Calculated properties

W3GeSi5 (Fmm2, No. 42) / DFT (PBE) / lattice constant a 4.597 Å / lattice parameter b 13.79 Å / unit-cell parameter c 7.934 Å / mass per unit volume 10.10 g/cm3 / mean NN distance 2.611 Å
Ti3MoN2 (Imm2), +1.5% uniaxial strain along [010], other dimensions held / MS2 / N(E) within ~0.2 eV of E_F 0.719 states/eV per atom
ScTi3C4 (Cmmm), +1.5% biaxial strain in the (010) plane / DFT (LDA) / calculated bandgap 0.00 eV
AgCoW4 (R-3m, No. 166) / EAM (force field) (remark: doubtful: it relaxed to a cell whose proportions differ from the given one's by over 8%) / volume 17.3 Å^3/atom